We ran r²SCAN ΔSCF on the Al–Ti complex (Al_Ga–Ti_Ga) in beta-gallium sesquioxide (charge +1, on the Ga site with 6 O at 1.94 to 2.07 Å, atom: O with 1 Ga at 1.88 Å, 1 Ti at 1.89 Å and 1 Al at 1.96 Å, 1.9 Å from the defect) (remark: such values missed their lab check) and found that its O 1s core-level shift relative to the same site in the perfect crystal is 0.74 eV, its O 1s binding energy minus its site-averaged value in the defect-free lattice is 0.52 eV, its initial-state O 1s binding-energy shift with respect to the corresponding site in the pristine crystal is 0.90 eV and its screening contribution to the O 1s binding-energy shift with respect to the corresponding site in the pristine crystal is -0.16 eV.
When an O atom (neighbours Ga at 1.82 Å (which has 4 O), Zn at 1.89 Å (3 O), Ga at 1.89 Å (4 O); 2.89 Å from the defect) at an O vacancy (charge +2; the missing O was bonded to 2 Ga and 2 Zn; nearest metals Ga at 1.9 Å, Zn at 2.2 Å, Zn at 2.3 Å, Ga at 3.3 Å and Zn at 3.6 Å) in a-GaZnO (Ga:Zn = 1:1) is calculated with r²SCAN ΔSCF (remark: not checked against measurements; a learned potential made the glass; includes a lasting rearrangement of the glass; without the cell's charged background, about 0.2 eV higher per unit of positive charge), the O 1s XPS binding energy shift vs. the mean over O atoms in the defect-free film is 0.49 eV.
We ran PBEsol ΔSCF on r²SCAN geometries on the Ti–F complex (Ti_Hf–F_i) in baddeleyite-type hafnium(IV) oxide (charge -1, atom: O with 3 Hf at 2.10 to 2.19 Å and 1 Ti at 2.49 Å, 2.5 Å from the defect) (remark: such values missed their lab check) and found that its O 1s core-level shift relative to the same site in the perfect crystal is -0.56 eV and its O 1s binding energy minus its site-averaged value in the defect-free lattice is -0.32 eV.